Computed values

## CoSi₂ (Fm3̄m), fluorite phase, (111)[1̄1̄2] shear deformation with the remaining strain components free to relax
r2SCAN results
remark: past the peak, where the crystal may have given way; past the first instability in r2SCAN
shear stress (true) at 42.9% applied shear strain: 20.7 GPa